[HSE06] amorphous Al2O3 on amorphous In3GaZn2O8, O atom (bonded to 1 Zn at 1.89 Å and 2 In at 2.02 to 2.03 Å; 7.1 Å into the amorphous In3GaZn2O8 from the interface) in a stack (remark: one small model of the interface): ground-state IAO charge of O = -1.01 e
[ωB97M-V//r²SCAN+rVV10] hydroxylated rutile SnO2(110), with 4.7 terminal OH and 4.7 bridging OH per nm², reaction O-H* + MoO2Cl2 → O-MoO2Cl* + HCl (first ligand exchange), 1.29 nm² cell (remark: r2SCAN+rVV10 missed its lab check on barriers; sensitive to the slab's thickness): activation barrier from the adsorbed state = 0.91 eV, saddle-point energy relative to the separated reactants = -0.17 eV, barrier for the back reaction of the adsorbed products = 0.27 eV, energetic span δE, max(E_j − E_i) with state j after state i, desorption included = 0.91 eV
[optB88-vdW//r²SCAN+rVV10] bare C54-TiSi2(001), reaction MoCl5 → MoCl4* + Cl* at a full inhibitor layer of (dimethylamino)trimethylsilane (bound by SiMe3(NMe2) → SiC3H9* + C2H6N*; 1.3 per nm²), 1.57 nm² cell (remark: not checked against measurements; from a constrained structure, not a true saddle; the slab has a lower form): E_TS − E(separated reactants) = -5.18 eV, E_a from the adsorbed state = 1.28 eV, transition-state destabilization by the inhibitor (positive if raised), inhibited minus uninhibited surface at their respective best sites = 1.62 eV
[PBE0-D3(BJ)] gaseous In(OtBu): In-O bond distance, center to ligand = 2.012 Å, IAO net atomic charge on the central indium atom = 0.49 e, net atomic charge of the central indium atom by Bader partitioning = 0.70 e